DFT results

solid Pt(cod)(Me)Br, molecular lattice, space group P212121, primitive-cell Z = 4
functional: rev-vdW-DF2
average Pt–Br bond length: 2.479 Å
average Pt–C bond length: 2.190 Å
closest intermolecular H···H contact: 2.05 Å
shortest intermolecular d(Br···H): 2.73 Å
shortest intermolecular d(C···H): 2.87 Å
shortest intermolecular d(Pt···C): 3.82 Å